We ran HSE06 on a C-for-O substitution (C_O) in non-crystalline ZrO2 (mean over sites) (remark: this method failed its lab check; a learned potential made the glass) and found that its defect U_eff, charge state +1 is 0.09 eV, its defect U_eff, charge state 0 is 0.25 eV and its defect U_eff, charge state -1 is -0.47 eV.
We ran r2SCAN+rVV10 on non-crystalline Ta18.7Pb9.7Ti2.7Ge2.3O66.6 (remark: a learned potential made the glass) and found that its dielectric constant (electronic part) is 4.31 and its ε(0) is 22.0.
When a-CoTiZrHf (atomic ratio Co:Ti:Zr:Hf = 61:18:11:10) is calculated with r²SCAN (remark: a learned potential made the glass; this method failed its lab check), the vibrational thermal conductivity κ_vib (300 K) is 0.65 W/(m K).
When non-crystalline Zn15.4In10.3Sn9.4Mg7.7O57.3 is calculated with r2SCAN+rVV10 (remark: a learned potential made the glass), the harmonic heat capacity at 500 K is 0.513 J g⁻¹ K⁻¹ and the harmonic heat capacity at 600 K is 0.528 J g⁻¹ K⁻¹.